Calculated properties

| compound | case | method | remark | result |
|---|---|---|---|---|
| hydroxylated monoclinic HfO2(-111), with 2.3 terminal OH and 2.3 bridging OH per nm² | band of the umbrella of CH3 bonded to Si (2 modes per cell) at the reacting site after the step O-H* + SiMe2(NMe2)2 → O-SiMe2(NMe2)* + HNMe2, 1.3 nm² cell | r²SCAN+rVV10 | such values missed their lab check in r2SCAN+rVV10; the product may have lower forms | harmonic wave number of the lowest-energy mode in the band 1254 cm-1; highest harmonic frequency in the band 1268 cm-1; harmonic vibrational wavenumber for light polarised along the surface normal 1268 cm-1; harmonic vibrational wavenumber for polarisation in the surface plane 1256 cm-1 |
| clean (100) face of silicon with p(2×2)-ordered buckled dimers | band of the rock of CH3 bonded to Si (the highest in wavenumber of 3 such; 3 modes per cell) at the reacting site after the step SiMe3(NMe2) → SiMe3* + NMe2*, lateral cell size 1.2 nm² | r²SCAN+rVV10 | the product may have lower forms | harmonic wave number of the lowest-energy mode in the band 841 cm-1; highest harmonic frequency in the band 859 cm-1 |
| amorphous SiO₂ surface carrying 4.1 × 10¹⁴ OH/cm² | band of the antisymmetric Mo-Cl stretch of Cl bonded to Mo (mixed with the skeletal bend at Mo bonded to four Cl and two O; skeletal bend at Si bonded to four O; 2 modes per cell) at the reacting site before the step O-H* + O-MoCl4* → (O)2MoCl3* + HCl (earlier: MoCl5 binds at O-H and loses Cl as HCl), lateral cell size 1.5 nm² | r²SCAN+rVV10 | such values missed their lab check in r2SCAN+rVV10; one small patch, and a learned potential made the glass; less sure, as it couples to atoms that were held | harmonic wave number of the lowest-energy mode in the band 334 cm-1; highest harmonic frequency in the band 345 cm-1 |
| adsorbate-free β-Si₃N₄(0001) surface | band of the antisymmetric C-H stretch of CH3 bonded to N (the higher in wavenumber of 2 such; 4 modes per cell) at the reacting site after the step Hf(NEtMe)4 → Hf(NEtMe)3* + NEtMe*, lateral cell size 1.5 nm² | r²SCAN+rVV10 | such values missed their lab check in r2SCAN+rVV10; the product may have lower forms | harmonic wave number of the lowest-energy mode in the band 3056 cm-1; highest harmonic frequency in the band 3137 cm-1; harmonic vibrational wavenumber for light polarised along the surface normal 3084 cm-1; harmonic vibrational wavenumber for polarisation in the surface plane 3078 cm-1 |
| H-terminated diamond(111) (one H per surface C atom) | band of the symmetric C-H stretch of CH3 bonded to Si (3 modes per cell) at the reacting site after the step C-H* + SiMe3(NMe2) → C-SiMe3* + HNMe2, lateral cell size 0.9 nm² | r²SCAN+rVV10 | the product may have lower forms | harmonic wave number of the lowest-energy mode in the band 2999 cm-1; highest harmonic frequency in the band 3004 cm-1; harmonic vibrational wavenumber for light polarised along the surface normal 3004 cm-1; harmonic vibrational wavenumber for polarisation in the surface plane 2999 cm-1 |
| hydroxyl-covered monoclinic ZrO₂(1̄11) with 4.5 bridged OH groups per nm² | band of the bend of OH bonded to two Zr (the higher in wavenumber of 2 such; 2 modes per cell) at the reacting site after the step O-H* + HfCl4 → O-HfCl3* + HCl, lateral cell size 1.3 nm² | r²SCAN+rVV10 | such values missed their lab check in r2SCAN+rVV10; the product may have lower forms | harmonic wave number of the lowest-energy mode in the band 804 cm-1; highest harmonic frequency in the band 830 cm-1 |
| H-passivated Ge(111) surface with one H bonded to each top-layer Ge | band of the Ge-H stretch of GeH bonded to three Ge (9 modes per cell), lateral cell size 1.2 nm² | r²SCAN+rVV10 | - | harmonic wave number of the lowest-energy mode in the band 2041 cm-1; highest harmonic frequency in the band 2057 cm-1 |
| OH-terminated α-Al₂O₃(0001) with 15.3 bridging OH nm⁻² | band of the antisymmetric C-H stretch of CH3 bonded to Si (6 modes per cell) at the reacting site after the step O-H* + SiMe3Cl → O-SiMe3* + HCl, lateral cell size 1.4 nm² | r²SCAN+rVV10 | such values missed their lab check in r2SCAN+rVV10; the product may have lower forms | harmonic wave number of the lowest-energy mode in the band 3069 cm-1; highest harmonic frequency in the band 3121 cm-1 |
| Si0.5Ge0.5(100)-(2×1), with one H on each dimer atom | band of the symmetric C-H stretch of CH3 bonded to N (6 modes per cell) at the reacting site after the step Si-H* + Hf(NMe2)4 → Si-Hf(NMe2)3* + HNMe2, 1.2 nm² cell | r²SCAN+rVV10 | one random arrangement of the alloy; the product may have lower forms | harmonic wave number of the lowest-energy mode in the band 2917 cm-1; highest harmonic frequency in the band 2946 cm-1; harmonic vibrational wavenumber for light polarised along the surface normal 2942 cm-1; harmonic vibrational wavenumber for polarisation in the surface plane 2937 cm-1 |
| (NH₂ + H)/AlN(101̄0) at full coverage (one NH₂ atop each surface Al, one H atop each surface N) | band of the symmetric C-H stretch of CH3 bonded to N (5 modes per cell) at the reacting site after the step N-H* + Hf(NMe2)4 → N-Hf(NMe2)3* + HNMe2, lateral cell size 0.9 nm² | r²SCAN+rVV10 | noisy force constants; the product may have lower forms | harmonic wave number of the lowest-energy mode in the band 2891 cm-1; highest harmonic frequency in the band 2921 cm-1; harmonic vibrational wavenumber for light polarised along the surface normal 2914 cm-1; harmonic vibrational wavenumber for polarisation in the surface plane 2907 cm-1 |
| hydroxylated β-Ga₂O₃(010) slab carrying 5.8 bridging and 5.8 terminal OH groups per square nanometer | band of the O-H stretch of hydrogen-bonded OH bonded to Ga (2 modes per cell), lateral cell size 1.4 nm² | r²SCAN+rVV10 | such values missed their lab check in r2SCAN+rVV10; noisy force constants | harmonic wave number of the lowest-energy mode in the band 3555 cm-1; highest harmonic frequency in the band 3561 cm-1 |
| W(110), with half a layer of O in threefold hollows (2×1) | band of the antisymmetric W-O stretch of O bonded to three W (the lower in wavenumber of 2 such; 8 modes per cell), lateral cell size 1.1 nm² | r²SCAN+rVV10 | such values missed their lab check in r2SCAN+rVV10 | harmonic wave number of the lowest-energy mode in the band 377 cm-1; highest harmonic frequency in the band 391 cm-1 |